tetragonal lanthanum diantimonide (P4/nmm); DFT-HSE06; calculated energy gap: 0.00 eV [expt.: LaSb2 (Cmce): band gap = 0 eV (a metal, no gap)]
tetragonal Cd5OTe4 (I-4m2), ε_[001] = -2.4%, uniaxial; GW (G0W0 from r2SCAN); calculated energy gap: 1.34 eV
tetragonal Li2MgSnS4 (I-4); DFT-HSE06; calculated energy gap: 3.71 eV
monoclinic bismuth diselenide (C2/m); rev-vdW-DF2; calculated energy gap: 0.58 eV
tetragonal Ir3Co2 (I4/mmm); MS-B86bl; calculated energy gap: 0.00 eV
BaCaHgP2 (Cmc21); B1WC; calculated energy gap: 1.24 eV
orthorhombic ScGeNO2 (Imma); DFT-HSE06; calculated energy gap: 2.51 eV
monoclinic Sr2GeO2S2 (C2/m), at the lattice parameters of Sr2SnO2S2; DFT-r2SCAN; calculated energy gap: 2.17 eV
HfTe2 (I-42d), on the lattice of GeTe2; DFT-PBEsol; calculated energy gap: 0.41 eV
monoclinic Ta2W3CrN6 (C2/m); DFT-PBEsol; calculated energy gap: 0.00 eV
orthorhombic Ba2Ru2AsPF2 (Imma), +1.5% [100]/[001] shear strain; DFT-HSE06; calculated energy gap: 0.00 eV
Ba2ZnAl (Imm2), -0.75% biaxial strain in the (100) plane; optB88-vdW; calculated energy gap: 0.00 eV